Calculations on Sb at the Ta position (SbTa) (6-fold site) in Ta2NbN3 (P-62c) (1 of 12 replaced) with GGA-PBEsol yield a lattice parameter a of 5.213 Å, a unit-cell edge length c of 5.857 Å, an average bond length at the dopant site (6 nearest neighbors) of 2.316 Å and an atomic volume change ΔΩ/Ω_0 of 2.282 %.
With GGA-PBE, we obtain for FeCo3PtNi3 (P4mm) a lattice parameter a of 3.613 Å, a unit-cell edge length c of 7.160 Å, a crystallographic density D_x of 10.73 g/cm^3, an average nearest-neighbor distance ⟨d_NN⟩ of 2.515 Å and a mean separation ⟨d⟩ between platinum and its 12 closest neighbors of 2.573 Å.
Calculations on Si at the Ga position (SiGa) (site 2 of 3) in Ga3AlP4 (P3m1) (x_Si = 8.33%) with GGA-PBEsol yield a lattice parameter a of 3.848 Å, a unit-cell edge length c of 12.53 Å, an average bond length at the dopant site (4 nearest neighbors) of 2.285 Å and an atomic volume change ΔΩ/Ω_0 of -0.402 %.
Calculations on Cd2SSe (R-3m) with GGA-PBE yield a lattice parameter a of 3.973 Å, a unit-cell edge length c of 19.51 Å, a crystallographic density D_x of 6.275 g/cm^3, an average nearest-neighbor distance ⟨d_NN⟩ of 2.794 Å and a minimum interatomic distance of 2.776 Å.
With GGA-PBEsol, we obtain for cristobalite-type GeO2 (P41212) a lattice parameter a of 4.954 Å, a unit-cell edge length c of 7.210 Å, a crystallographic density D_x of 3.927 g/cm^3, an average nearest-neighbor distance ⟨d_NN⟩ of 1.770 Å and a minimum interatomic distance of 1.770 Å. In experiments on it, a = 4.99, c = 7.06 Å (α-cristobalite type). In experiments on GeO2 (phase not stated), the density is 4.228 g/cm³ (given as specific gravity).
Calculations on V3Mn (Cmmm) with GGA-PBE yield a lattice parameter a of 2.928 Å, a unit cell dimension b of 4.245 Å, a unit-cell edge length c of 8.143 Å, a crystallographic density D_x of 6.819 g/cm^3, an average nearest-neighbor distance ⟨d_NN⟩ of 2.462 Å and a minimum interatomic distance of 2.423 Å.
Calculations on CsCl-type PdIn with GGA-PBEsol yield a lattice parameter a of 3.249 Å, a crystallographic density D_x of 10.71 g/cm^3, an average nearest-neighbor distance ⟨d_NN⟩ of 2.814 Å and a minimum interatomic distance of 2.814 Å. In the lab, it shows a = 3.246 Å (CsCl type).
With r2SCAN+D3(BJ), we obtain for In2TeSe (Cm) a lattice parameter a of 17.65 Å, a unit cell dimension b of 4.178 Å, a unit-cell edge length c of 13.03 Å, a crystallographic density D_x of 5.495 g/cm^3, an average nearest-neighbor distance ⟨d_NN⟩ of 2.710 Å and a conventional unit cell angle β of 124.6 deg.